Simulation summary

[PBEsol] Li2NbVF6 in R3, +3.38% shear strain between [0001] and [11-20] (remark: doubtful): average nearest-neighbor distance = 1.974 Å, minimum first-shell coordination distance d_min of Li = 1.927 Å, first-shell Li bond distance (max.) = 2.150 Å
[PBEsol] Fe2Co3Pt3 in P-4m2, on the lattice of Fe2Co3Ni3: average nearest-neighbor distance = 2.428 Å, mean distance between the platinum site and the 12 closest atoms = 2.483 Å
[PBEsol] Co3PtSi4 in R3, +3.6% shear strain between [0001] and [1-100]: average nearest-neighbor distance = 2.334 Å, minimum first-shell coordination distance d_min of Pt = 2.400 Å, first-shell Pt bond distance (max.) = 2.826 Å
[PBEsol] InFe3O6 in R3, +3% biaxial strain in the (0001) plane, other dimensions held: average nearest-neighbor distance = 1.987 Å, minimum first-shell coordination distance d_min of Fe = 1.965 Å, first-shell Fe bond distance (max.) = 2.197 Å
[rev-vdW-DF2] GeSb2Se4, two-dimensional crystal, +2% biaxial strain in its plane: average nearest-neighbor distance = 2.802 Å, vertical distance between the top and bottom atoms = 10.32 Å, minimum first-shell coordination distance d_min of Se = 2.662 Å, first-shell Se bond distance (max.) = 3.018 Å
[r2SCAN] W3Ta5 in P2/m, +3% shear strain between [001] and [010]: average nearest-neighbor distance = 2.749 Å, minimum first-shell coordination distance d_min of Ta = 2.738 Å, first-shell Ta bond distance (max.) = 3.326 Å
[PBEsol] Sc4CdPb in P-6m2, +3% uniaxial strain along [1-100], other dimensions held: average nearest-neighbor distance = 2.975 Å, minimum first-shell coordination distance d_min of Pb = 2.927 Å, first-shell Pb bond distance (max.) = 3.389 Å
[r2SCAN] Si2CGe in P3m1, -3.6% uniaxial strain along [0001], other dimensions held: average nearest-neighbor distance = 2.011 Å, minimum first-shell coordination distance d_min of C = 1.877 Å, first-shell C bond distance (max.) = 2.052 Å
[PBE] NaW7 in P-4m2, +3% biaxial strain in the (110) plane, other dimensions held: average nearest-neighbor distance = 2.649 Å, minimum first-shell coordination distance d_min of Na = 2.648 Å, first-shell Na bond distance (max.) = 3.191 Å
[r2SCAN] SnGeHf2O6, two-dimensional crystal, +0.5% biaxial strain in its plane: average nearest-neighbor distance = 2.047 Å, vertical distance between the top and bottom atoms = 4.218 Å, minimum first-shell coordination distance d_min of Ge = 1.992 Å, first-shell Ge bond distance (max.) = 1.992 Å
[PBEsol] NbWTe4, two-dimensional crystal, +3% uniaxial strain in its plane, at right angles to a shortest lattice vector, other dimensions held: average nearest-neighbor distance = 2.734 Å, vertical distance between the top and bottom atoms = 3.788 Å, minimum first-shell coordination distance d_min of W = 2.721 Å, first-shell W bond distance (max.) = 2.737 Å
[PBEsol] cubic zinc(II) selenide, +3.6% biaxial strain in the (001) plane, other dimensions held: average nearest-neighbor distance = 2.500 Å, minimum first-shell coordination distance d_min of Se = 2.500 Å, first-shell Se bond distance (max.) = 2.500 Å
[r2SCAN] Ti2V2Si3Pd in Pmmm, on the lattice of Ti2V2Si3Ge: average nearest-neighbor distance = 2.509 Å, mean distance between the palladium site and the 12 closest atoms = 2.774 Å
[PBE] La2YSc3O9 in P-3m1, on the lattice of La2YAl3O9: average nearest-neighbor distance = 2.034 Å, mean distance between the scandium site and the 6 closest atoms = 1.890 Å
[PBEsol] PbGe3Se4 in Cm, +2% biaxial strain in the (010) plane, other dimensions held: average nearest-neighbor distance = 2.693 Å, minimum first-shell coordination distance d_min of Se = 2.631 Å, first-shell Se bond distance (max.) = 3.260 Å
[PBEsol] NiO, sheet, on the lattice of SnO: average nearest-neighbor distance = 1.781 Å, vertical distance between the top and bottom atoms = 1.539 Å, mean distance between the nickel site and the 3 closest atoms = 1.798 Å
[r2SCAN+D3(BJ)] AuInNI in R3m, on the lattice of AuGaNI: average nearest-neighbor distance = 2.561 Å, mean distance between the indium site and the 3 closest atoms = 2.037 Å
[r2SCAN] Ru2N in R-3m, +5.4% shear strain between [0001] and [1-100]: average nearest-neighbor distance = 2.073 Å, minimum first-shell coordination distance d_min of Ru = 2.073 Å, first-shell Ru bond distance (max.) = 2.147 Å
[PBE] Sn2SeTe in R-3m, +2.25% shear strain between [1-100] and [0001]: average nearest-neighbor distance = 3.048 Å, minimum first-shell coordination distance d_min of Te = 3.157 Å, first-shell Te bond distance (max.) = 3.201 Å
[PBE] Cd3Se2Te in P3m1, +3.6% shear strain between [1-100] and [11-20]: average nearest-neighbor distance = 2.710 Å, minimum first-shell coordination distance d_min of Te = 2.814 Å, first-shell Te bond distance (max.) = 2.867 Å
[PBEsol] GeBi2Te4, sheet: average nearest-neighbor distance = 3.006 Å, vertical distance between the top and bottom atoms = 10.94 Å, cell parameter a = 4.294 Å, mean distance between the germanium site and the 6 closest atoms = 2.972 Å
[rev-vdW-DF2] Ti2SeTe3 in P3m1, on the lattice of Mo2SeTe3: average nearest-neighbor distance = 2.681 Å, mean distance between the titanium site and the 6 closest atoms = 2.704 Å
[PBEsol] rutile germania in P4_2/mnm, +2% uniaxial strain along [100], other dimensions held: average nearest-neighbor distance = 1.890 Å, minimum first-shell coordination distance d_min of O = 1.890 Å, first-shell O bond distance (max.) = 1.942 Å
[PBEsol] KZnSb in P6_3mc, on the lattice of KSnSb: average nearest-neighbor distance = 2.904 Å, mean distance between the zinc site and the 3 closest atoms = 2.530 Å
[r2SCAN] WSiC2 in Cm, +1% uniaxial strain along [100], other dimensions held: average nearest-neighbor distance = 1.925 Å, minimum first-shell coordination distance d_min of C = 1.836 Å, first-shell C bond distance (max.) = 2.182 Å
[PBEsol] EuPdCdHg in F-43m, on the lattice of EuPdCdZn: average nearest-neighbor distance = 2.957 Å, mean distance between the mercury site and the 8 closest atoms = 2.957 Å
[PBE] CdSn2O5 in Cmcm, on the lattice of ZnSn2O5: average nearest-neighbor distance = 2.037 Å, mean distance between the cadmium site and the 6 closest atoms = 2.262 Å
[r2SCAN] Mo6TlTe8 in R-3, on the lattice of Mo6TlSe8: average nearest-neighbor distance = 2.664 Å, avg. 1NN shell distance (Te site) = 2.729 Å
[PBE] CdSiN2 in P3m1, on the lattice of ZnSiN2: average nearest-neighbor distance = 1.772 Å, mean distance between the cadmium site and the 4 closest atoms = 2.074 Å
[PBEsol] scandia in Ia-3, on the lattice of Y2O3: average nearest-neighbor distance = 2.126 Å, mean distance between the scandium site and the 6 closest atoms = 2.251 Å
[PBE+D3(BJ)] TiPtS2Se2 in P3m1, on the lattice of SnPtS2Se2: average nearest-neighbor distance = 2.506 Å, mean distance between the titanium site and the 6 closest atoms = 2.497 Å
[PBE] CoPtNi2Si4 in P21/m, +1.6% biaxial strain in the (001) plane, other dimensions held: average nearest-neighbor distance = 2.332 Å, minimum first-shell coordination distance d_min of Co = 2.314 Å, first-shell Co bond distance (max.) = 2.849 Å